Task: estimate the BEEF-vdW result for the neutral strontium vacancy (VSr) in YMg2Sr (P4/mmm) (cell size N_atoms = 32).
Answer: density of states within about 0.4 eV of the Fermi level 0.994 states/eV per atom

Task: estimate the PBEsol result for the neutral indium vacancy (VIn) in In2Ag5Au (Pbam) (cell size N_atoms = 32).
Answer: density of states within about 0.4 eV of the Fermi level 0.290 states/eV per atom

Q: What does PBEsol give for a neutral magnesium-on-zinc antisite defect (MgZn) (3-fold site) in Zn3ScMg (P21/m) (cell size N_atoms = 40)?
A: The density of states within about 0.4 eV of the Fermi level is 0.523 states/eV per atom.

Q: What does LAK give for Hf4CN (Cmmm)?
A: The density of states within about 0.4 eV of the Fermi level is 0.396 states/eV per atom.

Task: estimate the LDA result for a neutral Hf vacancy (14-fold site) in Hf3Co (Cmcm) (24-atom cell).
Answer: density of states within about 0.4 eV of the Fermi level 1.172 states/eV per atom

Q: What does r²SCAN+D3(BJ) give for TiHf2Te6 (R-3)?
A: The density of states within about 0.4 eV of the Fermi level is 0.340 states/eV per atom.

Q: What does HSE06 give for a neutral Nb vacancy (site 4 of 5) in Nb14VPt (P4/mmm) (32-atom cell)?
A: The density of states within about 0.4 eV of the Fermi level is 0.824 states/eV per atom.

Q: What does optB88-vdW give for Ru2LaSrGe2 (P4mm)?
A: The density of states within about 0.4 eV of the Fermi level is 0.643 states/eV per atom.

Task: estimate the HSE03 result for B substituting for C in V4Au2CN (P-3m1) (1 in 4).
Answer: density of states within about 0.4 eV of the Fermi level 0.520 states/eV per atom

Q: What does r²SCAN+rVV10 give for the neutral tellurium vacancy (VTe) (site 2 of 3) in PtTiSTe3 (P3m1) (cell size N_atoms = 24)?
A: The density of states within about 0.4 eV of the Fermi level is 0.578 states/eV per atom, the spin polarisation near the Fermi level is 20.68 %, the net spin moment of the cell is 0.546 μB and the largest spin moment on one atom is 0.292 μB.

Task: estimate the r²SCAN+rVV10 result for G-phase Al16Ni7Ti6.
Answer: density of states within about 0.4 eV of the Fermi level 0.380 states/eV per atom

Task: estimate the r²SCAN result for a neutral scandium-on-rhodium antisite defect (ScRh) (site 2 of 2) in Rh3FeSc4 (I4/mmm) (cell size N_atoms = 32) (remark: doubtful: the average over energy may be far from the value at the Fermi level itself, and can even change the other way).
Answer: density of states within about 0.4 eV of the Fermi level 0.403 states/eV per atom

Q: What does LDA give for Au2Pd5Sb (C2/m)?
A: The density of states within about 0.4 eV of the Fermi level is 0.457 states/eV per atom.

Q: What does HSEsol give for a zinc atom occupying an iron lattice site (ZnFe) in δ-Al3FeSi2 (Pbcn) (12.5% Zn doping)?
A: The density of states within about 0.4 eV of the Fermi level is 0.195 states/eV per atom.

Task: estimate the LDA result for Si substituting for Ge in GaGeSb (P-3m1) (1 in 8).
Answer: density of states within about 0.4 eV of the Fermi level 0.107 states/eV per atom

Task: estimate the HSE06 result for the neutral yttrium vacancy (VY) in Al3Zn2NiY3 (P-62m) (cell size N_atoms = 27).
Answer: density of states within about 0.4 eV of the Fermi level 0.501 states/eV per atom

As measured, Pt3V (phase not stated) has an ordered moment of 1 μB (for V, 1.7 K, atomically ordered).
Q: What does SCAN+rVV10 give for TiAl3-type Pt3V?
A: The density of states within about 0.4 eV of the Fermi level is 0.848 states/eV per atom, the spin polarisation near the Fermi level is 30.60 % and the largest spin moment on one atom is 1.166 μB.

Q: What does PBEsol give for Ti5W3Si8 (Pmm2)?
A: The density of states within about 0.4 eV of the Fermi level is 0.536 states/eV per atom.

Task: estimate the PBEsol result for the neutral gallium vacancy (VGa) in Ga2Au2Ba (I4/mmm) (cell size N_atoms = 25).
Answer: density of states within about 0.4 eV of the Fermi level 0.542 states/eV per atom

Task: estimate the HSEsol result for Sc substituting for Ti in Ti2AlC MAX phase (P63/mmc) (1 in 16).
Answer: density of states within about 0.4 eV of the Fermi level 0.286 states/eV per atom

Task: estimate the r²SCAN result for an antimony atom occupying a germanium lattice site (SbGe) (9-fold site) in Ni4Pd3Ge4 (Imm2) (1/12 substitution).
Answer: density of states within about 0.4 eV of the Fermi level 0.411 states/eV per atom

Q: What does PBEsol give for a gallium atom occupying an aluminum lattice site (GaAl) (4-fold site) in Al3ZnPd4La2 (C222) (1/9 substitution)?
A: The density of states within about 0.4 eV of the Fermi level is 0.666 states/eV per atom.

Q: What does r²SCAN+rVV10 give for the neutral nitrogen interstitial (N_i) in Mg14SiSb (P-6m2) (cell size N_atoms = 32)?
A: The density of states within about 0.4 eV of the Fermi level is 0.337 states/eV per atom.

Task: estimate the SOGGA result for Cd4Ni3 (I4/mmm).
Answer: density of states within about 0.4 eV of the Fermi level 0.515 states/eV per atom